First-principles data

tetragonal Pb3Cd2S5 (I4/mmm) (biaxial ε_∥ = -0.75%, (100) plane) was studied in DFT-PBEsol, where its volume equals 23.3 Å³/atom.

Within BLYP, cubic FeCu2Ga (Fm-3m) (pressurized to 6 GPa) is found to have a magnetic moment of 0.70 μB/atom.

Within DFT (r2SCAN), Ag4SiGeS6 (Cm) (at 6 GPa) is found to have a lattice constant a of 7.105 Å, a lattice constant b of 10.94 Å, a lattice constant c of 6.049 Å, a density of 5.126 g/cm³, a mean distance to the nearest neighbour of 2.219 Å and a shortest distance from Ag to its first shell of neighbours of 2.408 Å.

cubic Cs2InBiBr6 (Fm-3m) was studied in DFT (r2SCAN), where its volume equals 41.1 Å³/atom.

Within EAM (force field), trigonal Co3CuAl2 (P3m1) (remark: doubtful: it relaxed to a cell whose proportions differ from the given one's by over 8%; without LO-TO splitting) is found to have a highest zone-center phonon of 305 cm-1.

Within WC, trigonal ZrTa5C3Ge3 (P3m1) is found to have a density of states within about 0.4 eV of the Fermi level of 0.605 states/eV per atom.

Within DFT (r2SCAN), BaCaAl2O5 (Cm) is found to have a reflectance at 589 nm of 9.867 %, a refractive index at 589 nm of 1.916, an extinction coefficient at 589 nm of 0.000, a refractive index at 193 nm of 2.257 and an extinction coefficient at 193 nm of 0.217.

orthorhombic Ta3NbW2Ag2 (Pmm2) (pressurized to 3 GPa) was studied in DFT-PBEsol, where its volume equals 16.7 Å³/atom.